Compound & Symmetry & System & Theory & Remark & Defect formation energy at mid-gap [eV] \\
\hline
Ag$_2$ZrSe$_2$O$_6$F$_2$ & Cmce & nitrogen substituting for oxygen (N$_{O}$), at (0, 0.24, 0.92), Wyckoff 8f, μ$_i$ from equilibrium with the crystal's decomposition phases & r2SCAN with HSE06 band edges & - & 3.05 \\
Al$_2$CS & P$\bar{4}$m2 & silicon substituting for aluminum (Si$_{Al}$), at the chemical potential limit most favorable to the defect & r2SCAN with HSE06 band edges & - & 0.05 \\
K$_3$NdP$_2$O$_8$ & P2$_1$/m & oxygen vacancy (V$_{O}$), Wyckoff site 2e at 0.94, 0.25, 0.9, growth conditions giving the lowest defect formation energy & r2SCAN with HSE06 band edges & further charges may be stable; The perfect crystal gains by a distortion that a defect or a carrier set off in another calculation, so it is probably unstable at 0 K, and these numbers are for the undistorted form & 0.78 \\
ordered InAs$_{0.5}$P$_{0.5}$ & P$\bar{4}$m2 & phosphorus-on-arsenic antisite defect (P$_{As}$), at the chemical potential limit most favorable to the defect & r2SCAN+rVV10 with HSE06 band edges & - & 0.01 \\